DFT results

## monoclinic Ga2O3, nearest-neighbor Ca_Ga–V_O pair, +2 charge state, total spin 1/2, 4-coordinate Ga site (average Ga–O distance 1.84 Å) and 3-coordinate O site (average O–Ga distance 1.91 Å), approximate point group C1
r2SCAN on HSE06 geometries results
net spin on all the Ca atoms: 0.00 electrons
net spin on all the Ga atoms: -0.02 electrons
net spin on all the O atoms: 1.03 electrons